According to r2SCAN, Pt3AuZn4 [P4/mmm, tetragonal] has a nearest neighbours (Pt–Zn) of 2.64 Å and a nearest neighbours (Au–Zn) of 2.80 Å.

At the r2SCAN level, LaAgAl3 [I-4m2, tetragonal] shows a nearest neighbours (Al–Al) of 2.58 Å, a nearest neighbours (Ag–Al) of 2.64 Å and a nearest neighbours (La–Al) of 3.33 Å.

At the r2SCAN level, ErPN2 [P2_1/m, monoclinic] shows a nearest neighbours (P–N) of 1.61 Å and a nearest neighbours (Er–N) of 2.28 Å.

According to r2SCAN, Al5Si [Cm, monoclinic] has a nearest neighbours (Al–Al) of 2.75 Å and a nearest neighbours (Al–Si) of 2.75 Å.

According to r2SCAN, Ac5Os2O12 [C2/m, monoclinic] has a nearest neighbours (Os–O) of 1.99 Å and a nearest neighbours (Ac–O) of 2.50 Å.

According to r2SCAN, CoNb3Se6 [P6_322, hexagonal] has a nearest neighbours (Co–Se) of 2.53 Å and a nearest neighbours (Nb–Se) of 2.60 Å.

At the r2SCAN level, Rh2NiGe [Fm-3m] shows a nearest neighbours (Rh–Ge) of 2.57 Å and a nearest neighbours (Rh–Ni) of 2.57 Å.

According to r2SCAN, Y5Au4Al [P4/mmm, tetragonal] has a nearest neighbours (Y–Au) of 3.07 Å and a nearest neighbours (Y–Al) of 3.14 Å.

According to r2SCAN, V9Fe3Ga4 [Pm, monoclinic] has a nearest neighbours (V–V) of 2.30 Å, a nearest neighbours (V–Fe) of 2.34 Å, a nearest neighbours (Fe–Ga) of 2.61 Å and a nearest neighbours (V–Ga) of 2.61 Å.

At the r2SCAN+rVV10 level, GdCl3 [Cmcm, orthorhombic] shows a nearest neighbours (Gd–Cl) of 2.69 Å.

At the r2SCAN level, LaPdAlGe2 [I-4m2, tetragonal] shows a nearest neighbours (Ge–Ge) of 2.56 Å, a nearest neighbours (Al–Ge) of 2.57 Å, a nearest neighbours (Pd–Ge) of 2.57 Å and a nearest neighbours (La–Ge) of 3.24 Å.

At the r2SCAN+rVV10 level, Ag3Cl8 [C2/m, monoclinic] shows a nearest neighbours (Cl–Cl) of 2.00 Å and a nearest neighbours (Ag–Cl) of 2.42 Å.

At the r2SCAN+rVV10 level, Ag2CdSnBr6 [R3, rhombohedral] shows a nearest neighbours (Cd–Br) of 2.75 Å, a nearest neighbours (Ag–Br) of 2.79 Å and a nearest neighbours (Sn–Br) of 2.92 Å.

At the r2SCAN level, HfTiPd4 [C2/m] shows a nearest neighbours (Hf–Pd) of 2.73 Å and a nearest neighbours (Ti–Pd) of 2.73 Å.

At the r2SCAN level, Sc5Mg2Rh2Ag [P4/mbm, tetragonal] shows a nearest neighbours (Sc–Rh) of 2.60 Å, a nearest neighbours (Sc–Ag) of 2.96 Å and a nearest neighbours (Mg–Rh) of 3.06 Å.

According to r2SCAN, Mg3Au12Ga [P4/mmm] has a nearest neighbours (Mg–Au) of 2.89 Å, a nearest neighbours (Au–Au) of 2.90 Å and a nearest neighbours (Au–Ga) of 2.90 Å.

At the r2SCAN level, BaAu7Ge2 [Cmmm, orthorhombic] shows a nearest neighbours (Au–Ge) of 2.53 Å and a nearest neighbours (Ba–Au) of 3.40 Å.

According to r2SCAN, CrNi6Ga [P4/mmm, tetragonal] has a nearest neighbours (Cr–Ni) of 2.48 Å, a nearest neighbours (Ni–Ni) of 2.48 Å and a nearest neighbours (Ni–Ga) of 2.50 Å.

At the r2SCAN level, In(SeO4)F [C2/m, monoclinic] shows a nearest neighbours (Se–O) of 1.63 Å and a nearest neighbours (In–F) of 2.10 Å.

At the r2SCAN level, Ba3Zn2In9 [Immm, orthorhombic] shows a nearest neighbours (Zn–In) of 2.83 Å, a nearest neighbours (In–In) of 2.98 Å, a nearest neighbours (Ba–Zn) of 3.52 Å and a nearest neighbours (Ba–In) of 3.55 Å.

According to r2SCAN+rVV10, Sr3Th2ZrP6 [C2/m, monoclinic] has a nearest neighbours (Zr–P) of 2.75 Å, a nearest neighbours (Th–P) of 2.89 Å and a nearest neighbours (Sr–P) of 3.05 Å.

According to r2SCAN, LaFe2Al9 [P6/mmm] has a nearest neighbours (Fe–Al) of 2.27 Å and a nearest neighbours (La–Al) of 3.50 Å.

According to r2SCAN+rVV10, CuPdCl4 [P-1, triclinic] has a nearest neighbours (Cu–Cl) of 2.27 Å and a nearest neighbours (Pd–Cl) of 2.30 Å.

According to r2SCAN, CrCo2Pt [P4/mmm, tetragonal] has a nearest neighbours (Co–Co) of 2.59 Å and a nearest neighbours (Cr–Pt) of 2.59 Å.

According to r2SCAN, Ti3Ta3Pt2 [R32, rhombohedral] has a nearest neighbours (Ti–Ta) of 2.54 Å and a nearest neighbours (Ta–Pt) of 2.83 Å.

According to r2SCAN, YNi6Si6 [P-4b2, tetragonal] has a nearest neighbours (Ni–Si) of 2.26 Å, a nearest neighbours (Y–Si) of 3.04 Å and a nearest neighbours (Y–Ni) of 3.07 Å.

At the r2SCAN+U level, quadruple perovskite CaCu3Mn4O12 [Im-3, cubic] shows a nearest neighbours (Mn–O) of 1.90 Å, a nearest neighbours (Cu–O) of 1.93 Å and a nearest neighbours (Ca–O) of 2.54 Å.

According to r2SCAN, ZrO2 [P4/n, tetragonal] has a nearest neighbours (Zr–O) of 2.09 Å.

At the r2SCAN+U level, Pu2Br4F [R-3m, rhombohedral] shows a nearest neighbours (Pu–F) of 2.26 Å and a nearest neighbours (Pu–Br) of 3.10 Å.

According to r2SCAN+rVV10, NaCdSe [P-1] has a nearest neighbours (Cd–Se) of 2.75 Å and a nearest neighbours (Na–Se) of 2.94 Å.

According to r2SCAN, Pd2PtGe4 [C2/m, monoclinic] has a nearest neighbours (Ge–Ge) of 2.49 Å, a nearest neighbours (Pd–Ge) of 2.52 Å and a nearest neighbours (Pt–Ge) of 2.53 Å.

According to r2SCAN+rVV10, Cs4RbCl5 [Immm, orthorhombic] has a nearest neighbours (Rb–Cl) of 3.30 Å and a nearest neighbours (Cs–Cl) of 3.42 Å.